Relaxed structures from a DFT study of a Si vacancy near the interface of HfO2/SiO2 on Si(001)

They can include metastable forms and reference structures, such as a clean host or a free molecule. Learned potentials proposed many of the starting structures, and made any amorphous part.

A periodic cell (H4Hf33O130Si121, charge -1, net moment 1 μB), relaxed in r2SCAN:
288
Lattice="10.8885 0 0 0 10.8885 0 1.0762 -0.3654 37.9438" pbc="T T T"
O 2.863 2.715 0.118
O 8.328 8.098 0.17
Si 4.042 3.84 0.281
Si 9.47 9.256 0.256
Si 1.601 1.721 0.411
Si 2.014 7.038 0.368
Si 4.114 9.374 0.418
Si 7.21 6.96 0.488
Si 7.519 1.784 0.562
Si 9.191 3.563 0.599
Si 0.251 8.134 1.536
Si 2.834 0.037 1.61
Si 5.682 2.764 1.647
Si 8.49 0.004 1.709
Si 3.035 5.448 1.713
Si 5.643 8.179 1.742
Si 8.318 5.372 1.788
Si 0.111 2.75 1.85
Si 4.279 1.363 2.976
Si 9.794 6.781 2.994
Si 1.538 9.515 2.998
Si 7.043 9.557 3.049
Si 1.569 4.143 3.071
Si 4.351 6.785 3.128
Si 9.79 1.279 3.193
Si 6.938 4.086 3.153
Si 5.636 0.01 4.388
Si 2.937 2.723 4.379
Si 8.353 2.688 4.446
Si 0.221 5.477 4.444
Si 8.414 8.149 4.373
Si 2.919 8.171 4.389
Si 5.658 5.446 4.533
Si 0.262 10.82 4.495
Si 6.987 1.341 5.795
Si 1.612 1.356 5.792
Si 4.267 4.059 5.806
Si 9.735 4.08 5.78
Si 1.578 6.827 5.794
Si 7.068 6.816 5.81
Si 4.292 9.524 5.77
Si 9.743 9.481 5.803
Si 8.365 -0.031 7.132
Si 0.219 2.716 7.132
Si 2.931 5.451 7.14
Si 5.671 8.17 7.144
Si 2.954 -0.002 7.169
Si 5.639 2.704 7.158
Si 8.397 5.434 7.183
Si 0.21 8.143 7.177
Si 4.312 1.349 8.549
Si 9.719 1.353 8.48
Si 1.577 4.097 8.49
Si 6.998 4.061 8.519
Si 4.313 6.789 8.508
Si 1.574 9.513 8.518
Si 7.035 9.506 8.53
Si 9.752 6.797 8.562
Si 11.053 -0.025 9.84
Si 5.693 -0.017 9.889
Si 8.364 2.698 9.869
Si 2.936 2.751 9.859
Si 5.659 5.429 9.897
Si 11.126 5.427 9.884
Si 8.357 8.13 9.933
Si 2.965 8.161 9.871
Si 1.541 1.359 11.128
Si 9.703 4.103 11.191
Si 1.605 6.809 11.236
Si 4.369 9.484 11.244
Si 7.032 1.332 11.293
Si 4.298 4.085 11.288
Si 7.047 6.702 11.312
Si 9.693 9.553 11.279
Si 2.964 0.053 12.433
Si 11.001 2.643 12.472
Si 5.64 2.668 12.616
Si 11.116 8.195 12.55
Si 8.326 -0.022 12.749
Si 8.319 5.256 12.693
Si 2.957 5.484 12.652
Si 5.699 8.086 12.666
Si 1.456 4.045 13.748
Si 9.708 6.838 13.811
Si 1.615 9.619 13.774
Si 4.266 1.305 13.963
Si 9.557 1.54 14.026
Si 4.392 6.724 14.111
Si 6.981 9.444 14.169
Si 10.834 5.259 15.047
Si 2.59 2.531 15.074
Si 8.223 3.539 15.075
Si 0.442 0.273 15.188
Si 3.27 8.685 15.22
Si 5.065 10.356 15.245
Si 6.194 5.365 15.363
Si 8.261 7.802 15.423
O 1.529 1.412 15.637
O 9.585 4.331 15.646
O 7.178 6.629 15.741
H 0.733 5.848 16.157
O 7.791 2.613 16.412
O 3.046 3.347 16.413
O 11.162 10.276 16.575
H 5.332 -0.121 16.656
O 2.456 8.637 16.689
O 5.325 5.2 16.762
O 8.912 8.105 16.927
Si 1.26 9.378 17.517
Si 2.549 3.424 17.944
Si 7.776 2.753 18.012
O 1.01 3.983 18.04
O 9.995 5.938 18.029
Si 5.278 4.631 18.246
Si 9.767 7.532 18.182
O 11.202 8.278 18.244
O 6.364 3.444 18.436
O 9.183 3.469 18.473
O 2.662 1.949 18.583
Si 10.451 4.496 18.619
O 3.731 4.304 18.658
O 1.964 10.286 18.668
O 7.631 1.34 18.782
O 5.849 5.691 19.349
Si 2.047 0.785 19.493
O 8.986 7.781 19.628
O 11.424 1.283 19.864
O 6.679 10.058 19.943
Si 7.548 0.54 20.174
O 10.701 4.716 20.201
O 9.116 0.235 20.525
Si 6.37 5.214 20.812
O 2.905 0.605 20.853
Si 10.393 1.04 21.055
O 7.822 4.567 21.078
Si 9.192 8.012 21.219
Hf 6.009 8.795 21.268
O 7.016 1.267 21.523
O 5.284 4.165 21.45
O 6.378 6.672 21.554
O 10.363 8.966 21.607
O 3.256 5.774 21.668
Hf 9.71 4.48 21.81
O 10.04 2.428 21.901
O 4.161 8.246 21.907
O 9.322 6.599 22.076
O 1.559 7.715 22.147
O 7.851 8.588 22.051
O 2.828 3.169 22.161
Si 3.883 4.377 22.19
O 11.09 0.305 22.328
Si 3.019 7.199 22.373
O 5.425 10.275 22.531
Hf 3.117 1.053 22.755
O 11.286 4.835 23.139
Hf 0.702 9.252 23.119
Hf 7.583 6.647 23.334
O 2.598 9.973 23.276
Hf 6.576 0.888 23.437
O 4.885 1.959 23.533
O 1.588 1.838 23.743
O 6.469 5.015 23.826
Hf 10.436 1.56 23.943
O 3.842 4.602 23.852
O 8.402 1.997 23.959
O 8.857 4.885 23.955
O 3.349 7.213 24.047
O 5.887 7.625 24.07
Hf 4.46 9.21 24.097
Hf 1.839 3.851 24.166
Hf 10.43 6.053 24.723
O 11.468 7.847 24.656
O 10.635 10.621 24.721
O 8.737 7.474 24.786
O 6.229 10.189 24.84
O 3.715 0.356 25.049
Hf 7.502 3.617 25.005
Hf 5.04 5.934 24.985
O 10.989 3.091 25.252
O 6.573 1.698 25.491
O 1.378 5.499 25.462
Hf 4.537 2.211 25.678
O 2.714 3.029 25.894
O 5.587 4.024 25.94
Hf 2.163 7.337 26
O 3.72 8.795 26.009
O 6.703 6.288 26.327
O 3.76 6.039 26.507
O 8.608 9.784 26.503
O 9.79 6.011 26.602
Hf 6.829 -0.216 26.703
O 1.457 0.791 26.841
Hf 8.301 7.602 26.774
Hf 10.528 10.434 26.775
O 7.995 3.769 26.899
O 1.287 9.137 26.859
Hf 3.029 10.494 26.887
O 9.923 1.464 27.02
Hf 0.941 2.731 27.145
O 4.692 0.926 27.331
O 6.484 8.859 27.533
Hf 6.511 4.931 27.89
O 9.976 7.963 28.01
O 1.949 6.923 28.063
O 7.259 1.154 28.154
O 10.388 3.925 28.192
O 2.236 3.813 28.311
Hf 8.876 2.506 28.363
O 4.9 3.706 28.475
Hf 3.386 5.489 28.49
O 8.028 6.184 28.548
Hf 9.959 5.867 28.739
O 5.226 6.421 28.838
O 2.781 9.737 28.855
O 10.624 10.349 28.861
Hf 0.838 8.526 28.966
Hf 5.594 1.893 29.187
O 0.924 1.884 29.339
O 7.3 3.477 29.394
Hf 5.761 8.364 29.367
O 5.408 10.52 29.657
O 3.721 1.526 29.88
O 11.071 6.949 30.101
Hf 2.356 2.99 30.189
O 9.274 1.885 30.258
O 7.376 8.231 30.347
O 2.898 5.132 30.374
Hf 3.601 10.385 30.514
Hf 10.899 0.503 30.572
O 9.54 4.67 30.735
O 4.409 8.497 30.879
O 0.924 9.374 30.874
O 5.852 2.507 31.228
Hf 7.928 3.252 31.384
O 1.942 0.868 31.594
O 1.057 3.698 31.65
Si 7.71 8.416 31.918
Si 10.577 4.512 31.955
O 3.508 3.395 32.056
O 7.071 4.934 32.065
Hf 11.165 7.88 32.13
O 2.396 7.223 32.246
O 9.172 7.853 32.173
O 9.883 0.101 32.264
O 7.464 9.962 32.301
Si 4.832 2.606 32.503
Hf 2.516 5.195 32.454
O 7.812 1.715 32.616
O 11.236 5.826 32.612
O 6.505 7.597 32.736
O 3.201 9.846 32.691
Si 8.411 0.254 32.913
O 4.253 1.123 32.866
O 4.726 5.955 32.931
Hf 4.054 7.964 32.947
Si 2.739 0.484 32.985
O 9.761 3.6 33.059
Si 6.376 5.947 33.081
O 5.439 3.315 33.84
O 11.185 8.726 33.92
O 1.917 0.784 34.305
O 2.442 5.207 34.413
O 8.266 0.072 34.534
O 7.183 5.844 34.495
Si 9.98 3.443 34.724
O 3.415 7.625 34.803
O 11.506 2.886 35.06
O 8.782 2.515 35.243
O 9.252 7.468 35.227
O 3.483 2.538 35.314
O 9.633 4.918 35.272
Si 1.952 1.957 35.44
Si 5.111 2.794 35.371
Si 2.443 6.46 35.436
Si 10.749 8.142 35.355
O 6.197 1.564 35.506
Si 8.479 6.063 35.468
Si 7.811 1.242 35.554
O 11.82 6.983 35.708
O 5.44 3.797 36.614
O 10.804 9.219 36.597
O 1.862 1.263 36.899
O 2.867 5.891 36.896
O 8.161 0.779 37.049
O 7.858 5.993 36.965
H 10.747 3.61 37.207
H 5.841 9.581 37.15
O 4.111 7.873 37.871

A periodic cell (H4Hf33O130Si121, charge +1, net moment 1 μB), relaxed in r2SCAN:
288
Lattice="10.8885 0 0 0 10.8885 0 1.0762 -0.3654 37.9438" pbc="T T T"
O 2.878 2.716 0.151
O 8.342 8.1 0.208
Si 4.057 3.842 0.28
Si 9.486 9.255 0.259
Si 1.612 1.722 0.409
Si 2.027 7.033 0.364
Si 4.128 9.374 0.411
Si 7.225 6.955 0.492
Si 7.535 1.786 0.555
Si 9.206 3.566 0.597
Si 0.267 8.131 1.535
Si 2.847 0.038 1.607
Si 5.698 2.765 1.645
Si 8.505 0.007 1.706
Si 3.05 5.449 1.714
Si 5.655 8.18 1.739
Si 8.334 5.367 1.796
Si 0.122 2.751 1.85
Si 4.294 1.362 2.969
Si 9.815 6.776 2.994
Si 1.553 9.513 2.992
Si 7.057 9.559 3.041
Si 1.582 4.144 3.065
Si 4.364 6.788 3.123
Si 9.803 1.279 3.188
Si 6.948 4.085 3.154
Si 5.65 0.011 4.381
Si 2.949 2.723 4.368
Si 8.367 2.686 4.438
Si 0.244 5.474 4.447
Si 8.427 8.146 4.358
Si 2.934 8.172 4.383
Si 5.664 5.448 4.528
Si 0.275 10.817 4.485
Si 7.002 1.342 5.786
Si 1.623 1.356 5.777
Si 4.27 4.061 5.799
Si 9.748 4.075 5.769
Si 1.607 6.826 5.795
Si 7.079 6.816 5.795
Si 4.306 9.524 5.761
Si 9.758 9.47 5.787
Si 8.382 -0.041 7.108
Si 0.228 2.71 7.12
Si 5.652 2.714 7.139
Si 5.685 8.168 7.132
Si 2.966 0.003 7.15
Si 8.405 5.43 7.163
Si 2.954 5.453 7.157
Si 0.228 8.137 7.164
Si 9.731 1.33 8.457
Si 4.324 1.362 8.519
Si 1.568 4.098 8.482
Si 7.006 4.069 8.507
Si 4.36 6.786 8.525
Si 9.763 6.783 8.535
Si 1.59 9.514 8.496
Si 7.046 9.511 8.509
Si 11.079 -0.028 9.827
Si 8.346 2.66 9.822
Si 2.959 2.773 9.823
Si 2.976 8.161 9.845
Si 5.701 -0.006 9.857
Si 5.723 5.439 9.944
Si 11.099 5.411 9.888
Si 8.393 8.143 9.891
Si 1.589 1.36 11.078
Si 9.687 4.004 11.164
Si 1.593 6.809 11.201
Si 4.375 9.505 11.2
Si 7.004 1.343 11.274
Si 4.287 4.108 11.27
Si 9.716 9.517 11.259
Si 7.14 6.771 11.351
Si 2.986 0.064 12.398
Si 11.086 2.638 12.432
Si 11.181 8.217 12.529
Si 5.615 2.708 12.618
Si 2.927 5.512 12.624
Si 5.691 8.128 12.641
Si 8.361 -0.022 12.668
Si 8.496 5.322 12.715
Si 1.335 4.21 13.75
Si 1.664 9.631 13.762
Si 9.773 1.334 13.927
Si 4.173 1.395 13.916
Si 6.927 4.049 13.995
Si 4.231 6.923 14.066
Si 6.912 9.584 14.077
Si 10.21 5.319 14.472
Si 2.482 2.644 15.085
Si 0.535 0.216 15.176
Si 8.594 2.906 15.172
H 10.373 6.599 15.223
Si 3.258 8.788 15.247
Si 5.826 5.729 15.285
Si 5.017 10.488 15.265
O 9.595 4.184 15.522
O 1.495 1.463 15.631
O 7.125 6.723 15.664
Si 7.933 8.084 15.723
O 3.056 3.384 16.405
O 8.175 2.134 16.542
O 11.187 10.27 16.568
H 5.378 0 16.655
O 5.156 5.484 16.742
O 2.473 8.671 16.708
O 8.846 8.152 17.029
Si 1.279 9.41 17.558
O 6.486 3.579 17.837
O 10.065 5.964 17.934
Si 7.863 2.739 18.019
Si 2.599 3.435 17.964
O 1.08 4.045 18.047
Si 5.342 4.682 18.135
O 11.201 8.307 18.239
Si 9.799 7.522 18.256
O 9.234 3.523 18.436
O 2.684 1.951 18.568
O 3.847 4.258 18.627
Si 10.509 4.542 18.623
O 1.973 10.319 18.69
O 7.438 1.567 19.017
O 5.995 5.591 19.297
Si 2.085 0.815 19.542
O 9.002 7.738 19.659
O 0.584 1.329 19.902
O 6.688 10.098 19.992
O 10.708 4.795 20.191
Si 7.55 0.574 20.281
O 9.153 0.296 20.413
Si 6.419 5.22 20.826
O 2.96 0.621 20.875
Si 10.402 1.07 21.064
O 7.859 4.553 21.08
Si 9.214 8.024 21.259
O 5.305 4.192 21.438
Hf 6.015 8.84 21.35
O 6.423 6.698 21.511
O 10.401 8.981 21.561
O 7.113 1.219 21.681
O 3.269 5.783 21.663
Hf 9.745 4.499 21.84
O 4.162 8.252 21.845
O 10.044 2.455 21.9
O 9.345 6.613 22.1
O 1.567 7.723 22.149
O 7.885 8.615 22.081
O 2.882 3.165 22.171
Si 3.91 4.396 22.2
O 11.041 0.306 22.341
Si 3.034 7.215 22.366
O 5.389 10.318 22.597
Hf 3.182 1.062 22.802
O 11.318 4.839 23.144
Hf 0.713 9.259 23.127
O 2.601 9.981 23.286
Hf 7.602 6.671 23.357
Hf 6.599 0.871 23.572
O 4.928 1.99 23.606
O 1.611 1.834 23.73
O 6.491 5.04 23.818
O 3.858 4.635 23.854
Hf 10.454 1.562 23.974
O 8.429 2.006 24.02
O 8.883 4.888 23.951
O 3.369 7.246 24.041
O 5.896 7.653 24.032
Hf 1.868 3.85 24.181
Hf 4.446 9.229 24.153
Hf 10.45 6.055 24.744
O 11.483 7.851 24.659
O 10.658 10.623 24.739
O 8.755 7.479 24.801
O 6.24 10.167 24.909
Hf 7.522 3.633 25.019
Hf 5.058 5.952 24.988
O 3.737 0.354 25.063
O 11.023 3.098 25.262
O 1.402 5.503 25.468
O 6.603 1.693 25.567
Hf 4.564 2.222 25.746
O 2.737 3.031 25.901
O 5.606 4.037 25.925
Hf 2.173 7.337 26.018
O 3.735 8.792 26.046
O 6.722 6.29 26.319
O 3.777 6.046 26.508
O 8.622 9.789 26.534
O 9.815 6.012 26.616
Hf 6.836 -0.233 26.781
Hf 8.318 7.606 26.8
Hf 10.54 10.441 26.798
O 1.475 0.795 26.853
O 8.015 3.775 26.91
O 1.296 9.136 26.875
Hf 3.035 10.492 26.923
O 9.943 1.474 27.035
Hf 0.955 2.733 27.166
O 4.711 0.898 27.362
O 6.52 8.822 27.568
Hf 6.527 4.931 27.894
O 9.988 7.958 28.034
O 1.961 6.918 28.075
O 7.288 1.145 28.205
O 10.408 3.929 28.209
O 2.262 3.802 28.323
Hf 8.895 2.511 28.387
O 4.926 3.669 28.439
Hf 3.393 5.486 28.496
O 8.039 6.187 28.55
Hf 9.971 5.868 28.762
O 5.241 6.395 28.848
O 2.784 9.736 28.877
O 10.637 10.35 28.878
Hf 0.849 8.526 28.986
Hf 5.617 1.894 29.213
O 0.941 1.881 29.35
O 7.315 3.486 29.409
Hf 5.783 8.334 29.399
O 5.428 10.49 29.661
O 3.748 1.518 29.903
O 11.088 6.947 30.121
Hf 2.373 2.979 30.206
O 9.295 1.896 30.279
O 2.928 5.122 30.383
O 7.396 8.202 30.38
Hf 3.628 10.373 30.528
Hf 10.916 0.503 30.592
O 9.551 4.679 30.746
O 4.421 8.479 30.896
O 0.93 9.373 30.892
O 5.867 2.515 31.243
Hf 7.944 3.256 31.402
O 1.959 0.869 31.608
O 1.071 3.702 31.655
Si 7.725 8.411 31.948
Si 10.592 4.516 31.963
O 3.517 3.389 32.076
O 7.088 4.937 32.085
Hf 11.178 7.877 32.145
O 9.187 7.852 32.214
O 9.895 0.101 32.279
O 2.41 7.222 32.263
O 7.474 9.961 32.31
Si 4.845 2.606 32.517
Hf 2.53 5.195 32.462
O 7.822 1.717 32.634
O 11.25 5.825 32.63
O 3.223 9.845 32.702
O 6.515 7.599 32.77
Si 8.421 0.254 32.921
O 4.273 1.123 32.887
O 4.737 5.951 32.95
Si 2.759 0.482 32.996
Hf 4.069 7.961 32.965
O 9.776 3.599 33.067
Si 6.387 5.945 33.101
O 5.453 3.318 33.854
O 11.211 8.721 33.941
O 1.937 0.78 34.319
O 2.448 5.199 34.425
O 8.275 0.067 34.545
O 7.194 5.838 34.517
Si 9.993 3.44 34.727
O 3.426 7.619 34.824
O 11.517 2.883 35.076
O 3.498 2.539 35.341
O 8.798 2.514 35.26
O 9.65 4.913 35.287
O 9.268 7.465 35.255
Si 1.966 1.958 35.443
Si 5.125 2.795 35.377
Si 2.453 6.452 35.441
Si 10.767 8.134 35.367
O 6.21 1.568 35.528
Si 8.496 6.057 35.475
Si 7.823 1.242 35.555
O 11.836 6.979 35.744
O 5.452 3.799 36.626
O 10.818 9.218 36.612
O 1.872 1.266 36.911
O 2.884 5.877 36.906
O 7.879 5.982 36.981
O 8.171 0.776 37.056
H 5.858 9.583 37.149
H 10.774 3.634 37.218
O 4.122 7.873 37.885

A periodic cell (H4Hf33O130Si121, charge +1, net moment 1 μB), relaxed in r2SCAN:
288
Lattice="10.8885 0 0 0 10.8885 0 1.0762 -0.3654 37.9438" pbc="T T T"
O 2.868 2.663 0.145
O 8.333 8.044 0.208
Si 4.043 3.793 0.28
Si 9.469 9.208 0.26
Si 1.596 1.675 0.398
Si 2.01 6.987 0.355
Si 4.115 9.327 0.42
Si 7.517 1.736 0.549
Si 7.205 6.909 0.486
Si 9.188 3.513 0.599
Si 0.249 8.077 1.536
Si 2.826 -0.014 1.607
Si 5.679 2.707 1.645
Si 3.027 5.396 1.708
Si 5.639 8.125 1.744
Si 8.481 10.842 1.705
Si 0.104 2.691 1.847
Si 8.306 5.312 1.792
Si 4.277 1.303 2.972
Si 9.79 6.718 2.99
Si 1.537 9.455 2.995
Si 7.041 9.5 3.046
Si 1.566 4.083 3.064
Si 4.344 6.727 3.123
Si 9.787 1.219 3.188
Si 6.932 4.018 3.158
Si 8.349 2.615 4.447
Si 2.932 2.661 4.372
Si 0.214 5.406 4.438
Si 2.914 8.108 4.388
Si 8.409 8.086 4.366
Si 5.631 10.833 4.386
Si 5.647 5.384 4.527
Si 0.256 10.754 4.49
Si 1.609 1.29 5.783
Si 6.99 1.259 5.799
Si 4.259 3.996 5.801
Si 9.729 4.008 5.776
Si 7.06 6.75 5.8
Si 1.57 6.756 5.787
Si 9.741 9.41 5.799
Si 4.29 9.456 5.769
Si 0.204 2.634 7.127
Si 5.643 2.64 7.138
Si 2.918 5.382 7.139
Si 5.665 8.094 7.143
Si 8.362 10.764 7.145
Si 2.949 -0.069 7.159
Si 8.389 5.366 7.171
Si 11.091 8.066 7.171
Si 4.325 1.284 8.521
Si 9.719 1.26 8.486
Si 1.556 4.022 8.477
Si 7 3.99 8.506
Si 4.303 6.718 8.509
Si 1.57 9.434 8.501
Si 9.737 6.72 8.558
Si 7.037 9.399 8.551
Si 2.938 2.679 9.814
Si 11.05 10.753 9.842
Si 5.707 -0.076 9.867
Si 8.355 2.619 9.854
Si 5.645 5.34 9.886
Si 11.11 5.359 9.877
Si 2.959 8.099 9.866
Si 8.357 8.016 9.982
Si 1.585 1.254 11.063
Si 9.724 3.979 11.184
Si 1.574 6.755 11.222
Si 4.364 9.454 11.211
Si 7.027 1.272 11.286
Si 4.281 4.003 11.259
Si 9.693 9.45 11.317
Si 6.986 6.586 11.367
Si 2.987 0.004 12.432
Si 11.092 2.528 12.403
Si 5.587 2.577 12.575
Si 2.9 5.387 12.596
Si 5.703 8.102 12.645
Si 11.118 8.099 12.618
Si 8.335 -0.076 12.741
Si 8.457 5.249 12.72
Si 1.476 3.939 13.728
Si 1.624 9.588 13.771
O 7.949 4.17 13.933
Si 4.273 1.258 13.982
Si 9.76 1.351 13.971
Si 9.793 6.724 13.992
Si 4.106 6.94 13.957
Si 6.999 9.415 14.172
Si 8.92 3.308 14.996
Si 2.625 2.494 15.12
Si 10.76 4.909 15.092
Si 0.532 0.196 15.208
Si 3.225 8.792 15.278
Si 5.106 10.346 15.287
Si 8.257 7.779 15.45
Si 5.547 6.162 15.545
O 1.579 1.361 15.675
O 7.054 6.633 15.701
O 8.073 2.792 16.299
H 0.609 5.315 16.294
O 3.04 3.365 16.436
O 11.157 10.241 16.589
H 5.392 -0.132 16.691
O 2.446 8.641 16.732
O 4.988 5.546 16.882
O 8.831 8.051 16.962
Si 1.237 9.369 17.582
Si 7.843 2.877 17.917
Si 2.57 3.378 17.995
O 6.416 3.654 18.001
O 10.005 5.93 18.005
O 1.06 3.979 18.144
Si 9.733 7.511 18.223
O 11.165 8.256 18.241
Si 5.246 4.716 18.271
O 2.683 1.875 18.539
O 9.245 3.509 18.466
O 7.513 1.521 18.73
O 3.773 4.22 18.716
Si 10.503 4.537 18.699
O 1.928 10.265 18.726
O 5.873 5.7 19.37
Si 2.056 0.78 19.541
O 8.94 7.772 19.631
O 0.568 1.337 19.885
O 6.662 10.163 19.896
Si 7.515 0.659 20.125
O 10.713 4.824 20.251
O 9.104 0.373 20.376
O 2.932 0.621 20.874
Si 6.39 5.279 20.864
Si 10.366 1.112 21.037
O 7.835 4.605 21.047
Si 9.187 8.064 21.222
Hf 6.017 8.903 21.267
O 7.019 1.344 21.501
O 5.298 4.221 21.461
O 6.41 6.755 21.544
O 10.393 9.004 21.51
O 3.278 5.827 21.643
O 10.033 2.5 21.874
Hf 9.699 4.535 21.867
O 4.181 8.3 21.865
O 7.865 8.69 22.039
O 9.306 6.665 22.089
O 1.576 7.769 22.11
O 2.85 3.211 22.154
Si 3.889 4.431 22.196
O 10.984 0.333 22.319
Si 3.038 7.257 22.349
O 5.407 10.361 22.519
Hf 3.145 1.101 22.789
O 11.294 4.892 23.142
Hf 0.697 9.289 23.087
O 2.58 10.019 23.261
Hf 6.587 0.955 23.442
Hf 7.584 6.739 23.367
O 4.905 2.033 23.546
O 1.57 1.874 23.698
O 3.834 4.669 23.847
O 6.479 5.091 23.802
O 8.402 2.061 23.936
O 8.863 4.941 23.946
Hf 10.428 1.591 23.954
O 3.362 7.276 24.021
O 5.89 7.7 24.071
Hf 4.454 9.273 24.098
Hf 1.84 3.89 24.167
O 11.48 7.886 24.624
O 10.643 -0.235 24.715
Hf 10.438 6.1 24.739
O 8.757 7.534 24.802
O 6.238 10.249 24.82
O 3.718 0.404 25.015
Hf 7.498 3.674 25.003
Hf 5.044 5.99 24.978
O 10.998 3.133 25.243
O 6.59 1.747 25.49
O 1.389 5.542 25.46
Hf 4.553 2.255 25.699
O 2.72 3.057 25.873
O 5.587 4.074 25.907
Hf 2.17 7.381 25.99
O 3.727 8.844 25.996
O 6.72 6.315 26.31
O 3.767 6.09 26.494
O 8.611 9.82 26.506
O 9.799 6.044 26.609
Hf 6.827 -0.19 26.703
O 1.461 0.825 26.824
Hf 8.304 7.643 26.795
O 1.287 9.166 26.848
Hf 10.53 10.468 26.772
O 7.998 3.803 26.892
Hf 3.026 10.529 26.888
O 9.926 1.5 27.001
Hf 0.94 2.763 27.144
O 4.703 0.933 27.314
O 6.494 8.878 27.525
Hf 6.516 4.961 27.887
O 9.972 7.99 28.023
O 7.265 1.178 28.146
O 1.956 6.957 28.052
O 10.389 3.952 28.19
O 2.246 3.837 28.295
Hf 8.878 2.531 28.36
O 4.913 3.707 28.432
Hf 3.382 5.519 28.476
O 8.027 6.213 28.547
Hf 9.958 5.89 28.748
O 5.228 6.436 28.825
O 2.782 9.769 28.842
O 10.633 10.378 28.851
Hf 0.841 8.55 28.963
Hf 5.604 1.914 29.185
O 0.928 1.91 29.325
O 7.304 3.502 29.389
Hf 5.765 8.382 29.364
O 5.414 10.533 29.644
O 3.729 1.545 29.866
O 11.082 6.967 30.099
Hf 2.363 3.01 30.176
O 9.278 1.905 30.25
O 7.376 8.236 30.345
O 2.912 5.149 30.359
Hf 3.609 10.403 30.505
Hf 10.905 0.525 30.565
O 9.543 4.689 30.737
O 4.411 8.512 30.871
O 0.926 9.393 30.868
O 5.86 2.52 31.223
Hf 7.934 3.266 31.382
O 1.948 0.886 31.583
O 1.065 3.719 31.638
Si 7.712 8.428 31.914
O 3.516 3.411 32.044
Si 10.584 4.528 31.954
O 7.075 4.943 32.067
Hf 11.166 7.896 32.124
O 2.399 7.24 32.242
O 9.175 7.87 32.173
O 9.888 0.111 32.251
O 7.463 9.977 32.284
Hf 2.524 5.211 32.439
Si 4.835 2.618 32.495
O 7.82 1.73 32.618
O 11.239 5.843 32.612
O 6.51 7.61 32.739
O 3.203 9.858 32.683
Si 8.415 0.264 32.897
O 4.254 1.136 32.859
O 4.727 5.968 32.924
Hf 4.056 7.978 32.944
Si 2.741 0.495 32.974
O 9.777 3.605 33.059
Si 6.377 5.959 33.077
O 5.436 3.318 33.842
O 11.187 8.72 33.93
O 1.916 0.787 34.295
O 2.444 5.197 34.4
O 8.275 0.065 34.52
O 7.178 5.846 34.496
Si 9.987 3.437 34.719
O 3.418 7.618 34.805
O 11.511 2.885 35.076
O 9.252 7.456 35.246
O 3.488 2.524 35.332
O 8.796 2.503 35.253
O 9.634 4.907 35.28
Si 1.954 1.95 35.434
Si 5.116 2.78 35.364
Si 2.447 6.447 35.422
Si 10.752 8.122 35.355
Si 7.82 1.231 35.538
O 6.206 1.557 35.502
Si 8.477 6.049 35.463
O 11.827 6.97 35.719
O 5.44 3.766 36.628
O 10.8 9.188 36.617
O 1.861 1.24 36.894
O 2.869 5.856 36.883
O 8.159 0.75 37.038
O 7.854 5.961 36.965
H 10.755 3.579 37.219
H 5.85 9.536 37.161
O 4.111 7.827 37.89
